## Au4Ga in #65
r²SCAN results
ω_p: 7.43 eV
r.m.s. Fermi speed: 10.8 ×10⁵ m/s
product of electrical resistivity ρ and carrier mean free path λ: 11.0 ×10⁻¹⁶ Ω m²
ħω_p,min: 7.10 eV
largest principal plasma frequency: 7.64 eV
ρλ along the most favorable axis: 10.6 ×10⁻¹⁶ Ω m²

## Cu6AgZn12 in R-3
r²SCAN results
ω_p: 8.43 eV
r.m.s. Fermi speed: 12.5 ×10⁵ m/s
product of electrical resistivity ρ and carrier mean free path λ: 8.94 ×10⁻¹⁶ Ω m²
ħω_p,min: 8.26 eV
largest principal plasma frequency: 8.78 eV
ρλ along the most favorable axis: 8.33 ×10⁻¹⁶ Ω m²

## PrMn2Si2 in #139
r²SCAN results
ω_p: 2.47 eV
r.m.s. Fermi speed: 2.65 ×10⁵ m/s
product of electrical resistivity ρ and carrier mean free path λ: 21.8 ×10⁻¹⁶ Ω m²
ħω_p,min: 2.24 eV
largest principal plasma frequency: 2.87 eV
ρλ along the most favorable axis: 16.7 ×10⁻¹⁶ Ω m²

## Sr2Ni2Ir in #15
r²SCAN results
ω_p: 2.67 eV
r.m.s. Fermi speed: 3.40 ×10⁵ m/s
product of electrical resistivity ρ and carrier mean free path λ: 25.1 ×10⁻¹⁶ Ω m²
ħω_p,min: 2.22 eV
largest principal plasma frequency: 3.23 eV
ρλ along the most favorable axis: 18.8 ×10⁻¹⁶ Ω m²

## TiCo4In in F-43m
r²SCAN results
ω_p: 3.52 eV
r.m.s. Fermi speed: 2.11 ×10⁵ m/s
product of electrical resistivity ρ and carrier mean free path λ: 8.90 ×10⁻¹⁶ Ω m²
transport spin polarization P_t: -2 %

## Ca2IrPdAl4 in #38
r²SCAN results
ω_p: 4.34 eV
r.m.s. Fermi speed: 5.68 ×10⁵ m/s
product of electrical resistivity ρ and carrier mean free path λ: 15.8 ×10⁻¹⁶ Ω m²
ħω_p,min: 3.16 eV
largest principal plasma frequency: 5.06 eV
ρλ along the most favorable axis: 11.9 ×10⁻¹⁶ Ω m²

## ScPtSi2 in #62
r²SCAN results
ω_p: 3.29 eV
r.m.s. Fermi speed: 4.26 ×10⁵ m/s
product of electrical resistivity ρ and carrier mean free path λ: 20.7 ×10⁻¹⁶ Ω m²
ħω_p,min: 2.06 eV
largest principal plasma frequency: 4.72 eV
ρλ along the most favorable axis: 10.8 ×10⁻¹⁶ Ω m²

## Sr2MgPd2 in #43
r²SCAN results
ω_p: 3.32 eV
r.m.s. Fermi speed: 5.32 ×10⁵ m/s
product of electrical resistivity ρ and carrier mean free path λ: 24.9 ×10⁻¹⁶ Ω m²
ħω_p,min: 3.05 eV
largest principal plasma frequency: 3.64 eV
ρλ along the most favorable axis: 21.5 ×10⁻¹⁶ Ω m²

## Mg3Ag4 in #139
r²SCAN results
ω_p: 7.75 eV
r.m.s. Fermi speed: 12.0 ×10⁵ m/s
product of electrical resistivity ρ and carrier mean free path λ: 10.1 ×10⁻¹⁶ Ω m²

## ScZrCoNi in F-43m
r²SCAN results
ω_p: 2.66 eV
r.m.s. Fermi speed: 2.46 ×10⁵ m/s
product of electrical resistivity ρ and carrier mean free path λ: 20.3 ×10⁻¹⁶ Ω m²

## LaCuGa in #194
r²SCAN results
ω_p: 3.70 eV
r.m.s. Fermi speed: 3.87 ×10⁵ m/s
product of electrical resistivity ρ and carrier mean free path λ: 16.2 ×10⁻¹⁶ Ω m²
ħω_p,min: 3.42 eV
largest principal plasma frequency: 3.83 eV
ρλ along the most favorable axis: 15.7 ×10⁻¹⁶ Ω m²

## La3IrAl3Sn2 in #189
r²SCAN results
ω_p: 2.58 eV
r.m.s. Fermi speed: 4.82 ×10⁵ m/s
product of electrical resistivity ρ and carrier mean free path λ: 36.3 ×10⁻¹⁶ Ω m²
ħω_p,min: 2.40 eV
largest principal plasma frequency: 2.89 eV
ρλ along the most favorable axis: 26.1 ×10⁻¹⁶ Ω m²